We ran r2SCAN on Pd2Nb3TaSi4 (space group Cm, monoclinic) and found that its mean Pd-site bond distance (CN = 4) is 2.374 Å.